| crystal | case | method | remark | result |
|---|---|---|---|---|
| H-covered Ge(001)-2×1, with its top layer of Si | band of the Si-H stretch of SiH bonded to two Ge (one mode per cell) at the reacting site after the step H* + H* → H2(g) (with both atoms from the first of two neighbouring top atoms that aren't dimerised (SiH-H and SiH-H); each site atom also has an outer H), 2.6 nm² surface cell | DFT-PBEsol | the product may have lower forms | average length of the stretching bonds 1.507 Å |
| H-terminated diamond(111) (one H per surface C atom) | band of the C-H stretch of CH bonded to three C (one mode per cell) at the reacting site before the step C-H* + HfCl4 → C-HfCl3* + HCl, 0.9 nm² surface cell | DFT-PBEsol | - | average length of the stretching bonds 1.116 Å |
| hydroxylated monoclinic HfO2(-111), with 2.3 terminal OH and 2.3 bridging OH per nm² | band of the antisymmetric C-H stretch of CH2 bonded to C and Zn (one mode per cell) at the reacting site after the step O-H* + ZnEt2 → O-ZnEt* + C2H6, 1.3 nm² cell | DFT-PBEsol | the product may have lower forms | average length of the stretching bonds 1.104 Å |
| hydroxyl-covered monoclinic ZrO2(-111) with 4.5 bridged OH groups per nm² | band of the O-H stretch of OH bonded to two Zr (one mode per cell) at the reacting site before the step O-H* + SiMe3(NMe2) → O-SiMe3* + HNMe2, 1.3 nm² surface cell | rev-vdW-DF2 | - | average length of the stretching bonds 0.974 Å |
| β-Si3N4(0001) with 6.0 NH2 and 6.0 NH per nm² | band of the symmetric C-H stretch of CH2 bonded to C and Si (one mode per cell) at the reacting site after the step N-H* + Si(nPr)Cl3 → N-Si(nPr)Cl2* + HCl, 1.5 nm² cell | DFT-PBEsol | the product may have lower forms | average length of the stretching bonds 1.109 Å |
| otherwise hydrogen-saturated 2×1 silicon (001) surface | band of the symmetric Si-H stretch of SiH3 bonded to Ge (one mode per cell) at the reacting site after the step SiH4(g) → SiH3* + H* (at the two atoms of one dimer (bare Si and bare Ge)), 2.4 nm² surface cell | r2SCAN+rVV10 | the product may have lower forms | average length of the stretching bonds 1.485 Å; Cartesian spring constant between the bonded atoms along the internuclear axis 16.7 eV/Å² |
| hydroxylated wurtzite ZnO(0001) surface at a bridging OH coverage of 5.6 nm⁻² | band of the Mo-O stretch of OH bonded to Mo and Zn (mixed with the skeletal bend at Zn bonded to four O; bend of OH bonded to three Zn; one mode per cell) at the reacting site after the step O-H* + MoO2Cl2 → O-MoO2Cl* + HCl, 1.1 nm² surface cell | rev-vdW-DF2 | the slab has an unscreened polarization field; the product may have lower forms | average length of the stretching bonds 2.055 Å |
| OH-terminated α-cristobalite SiO2(101) with 4.9 single Si-OH groups per nm² | band of the antisymmetric N-C stretch of CH3 bonded to N (mixed with the rock of CH3 bonded to N; bend of OH bonded to Si; the lower in wavenumber of 2 such; one mode per cell) at the reacting site after the step O-H* + HfCp(NMe2)3 → O-Hf(C5H5)(NMe2)2* + HNMe2, 1.6 nm² surface cell | r2SCAN+rVV10 | the product may have lower forms | average length of the stretching bonds 1.462 Å; Cartesian spring constant between the bonded atoms along the internuclear axis 19.1 eV/Å²; assigned motion's contribution to the vibrational band 33 % |
| bare ruthenium (0001) substrate | band of the C-N stretch of NH bonded to C and Ru (mixed with the bend of CH bonded to two C and Ru; one mode per cell) at the reacting site after the step aniline → NHPh* + H* (aniline dissociates at a bond to H), 1.0 nm² surface cell | DFT-PBEsol | the product may have lower forms | average length of the stretching bonds 1.369 Å |
| hydroxylated α-Al2O3(0001) surface with 15.3 bridging OH groups per nm² | band of the O-H stretch of hydrogen-bonded OH bonded to two Al (7 modes per cell), 1.4 nm² surface cell | r2SCAN+rVV10 | - | average length of the stretching bonds 0.973 Å; Cartesian spring constant between the bonded atoms along the internuclear axis 43.8 eV/Å²; hydrogen-bonding distance r(H···O) 2.08 Å |
| bare AlN(10-10) | band of the C-H stretch of CH3 bonded to Al and Si (one mode per cell) at the reacting site after the step SiMe3(NMe2) → SiMe3* + NMe2*, 0.9 nm² surface cell | r2SCAN+rVV10 | the product may have lower forms | average length of the stretching bonds 1.096 Å; Cartesian spring constant between the bonded atoms along the internuclear axis 30.1 eV/Å² |
| Si0.5Ge0.5(100)-(2×1) with the single dangling bond of every dimer atom passivated by H | band of the Si-H stretch of SiH bonded to Ge and two Si (mixed with the Si-H stretch of SiH bonded to two Ge and Si; one mode per cell), 1.2 nm² surface cell | rev-vdW-DF2 | one random arrangement of the alloy | average length of the stretching bonds 1.506 Å |
| 4H-SiC(0001):H (1 H per top Si) | band of the antisymmetric C-H stretch of CH3 bonded to Si (6 modes per cell) at the reacting site after the step Si-H* + SiMe3(NMe2) → Si-SiMe3* + HNMe2, 1.0 nm² surface cell | r2SCAN+rVV10 | the product may have lower forms | average length of the stretching bonds 1.092 Å; Cartesian spring constant between the bonded atoms along the internuclear axis 30.6 eV/Å² |